First-principles data

When iridium impurity atoms dissolved in TaSi2 (P6222) (Δμ_i ≤ 0 and vacancy E_f ≥ 0 as the only bounds on the rich limits, no limits from other compounds) is calculated with optB86b-vdW on r2SCAN geometries (remark: the same calculation in r2SCAN missed its lab check), the equilibrium activation energy for diffusion by the Si vacancy mechanism, relative to its most stable site (Ta-rich limit) is 1.92 eV and the Si-rich equilibrium activation enthalpy of diffusion via V_Si, with its most stable site as the zero of energy is 3.56 eV.
We ran DFT-r2SCAN on calcium impurity atoms dissolved in CoSi2 (Fm-3m) (Δμ_i ≤ 0 and vacancy E_f ≥ 0 as the only bounds on the rich limits, no limits from other compounds) (remark: this method missed its lab check; this route is in doubt) and found that its equilibrium activation energy for diffusion by the Si vacancy mechanism, relative to its most stable site (Co-rich limit) is 1.93 eV and its Si-rich equilibrium activation enthalpy of diffusion via V_Si, with its most stable site as the zero of energy is 2.55 eV.
When tin impurity atoms dissolved in NbSi2 (P6222) (Δμ_i ≤ 0 and vacancy E_f ≥ 0 as the only bounds on the rich limits, no limits from other compounds) is calculated with DFT-r2SCAN (remark: this method missed its lab check), the equilibrium activation energy for diffusion by the Si vacancy mechanism, relative to its most stable site (Nb-rich limit) is 2.23 eV and the Si-rich equilibrium activation enthalpy of diffusion via V_Si, with its most stable site as the zero of energy is 3.03 eV.
We ran PBEsol on r2SCAN geometries on dissolved Sb in TiSi (Pnma) (rich limits set by the pure elements or spontaneous vacancies, ignoring other compounds) (remark: the same calculation in r2SCAN missed its lab check) and found that its equilibrium activation energy for diffusion by the Si vacancy mechanism, relative to its most stable site (Ti-rich limit) is 4.24 eV and its Si-rich equilibrium activation enthalpy of diffusion via V_Si, with its most stable site as the zero of energy is 5.95 eV.
We ran PBEsol on r2SCAN geometries on lithium impurity atoms dissolved in RhSi (Pnma) (Δμ_i ≤ 0 and vacancy E_f ≥ 0 as the only bounds on the rich limits, no limits from other compounds) (remark: the same calculation in r2SCAN missed its lab check) and found that its equilibrium activation energy for diffusion by the Si vacancy mechanism, relative to its most stable site (Rh-rich limit) is 2.10 eV and its Si-rich equilibrium activation enthalpy of diffusion via V_Si, with its most stable site as the zero of energy is 5.77 eV.
We ran DFT-r2SCAN on beryllium impurity atoms dissolved in MoSi2 (I4/mmm) (Δμ_i ≤ 0 and vacancy E_f ≥ 0 as the only bounds on the rich limits, no limits from other compounds) (remark: this method missed its lab check; may not be converged with the cell's size; this route is in doubt) and found that its equilibrium activation energy for diffusion by the Si vacancy mechanism, relative to its most stable site (Mo-rich limit) is 2.80 eV and its Si-rich equilibrium activation enthalpy of diffusion via V_Si, with its most stable site as the zero of energy is 3.50 eV.
When dissolved La in TiSi2 (Cmcm) (rich limits set by the pure elements or spontaneous vacancies, ignoring other compounds) is calculated with PBEsol on r2SCAN geometries (remark: the same calculation in r2SCAN missed its lab check), the equilibrium activation energy for diffusion by the Si vacancy mechanism, relative to its most stable site (Ti-rich limit) is 0.17 eV and the Si-rich equilibrium activation enthalpy of diffusion via V_Si, with its most stable site as the zero of energy is 3.70 eV.
When dissolved Be in IrSi (Pnma) (rich limits set by the pure elements or spontaneous vacancies, ignoring other compounds) is calculated with optB86b-vdW on r2SCAN geometries (remark: the same calculation in r2SCAN missed its lab check), the equilibrium activation energy for diffusion by the Si vacancy mechanism, relative to its most stable site (Ir-rich limit) is 2.86 eV and the Si-rich equilibrium activation enthalpy of diffusion via V_Si, with its most stable site as the zero of energy is 5.71 eV.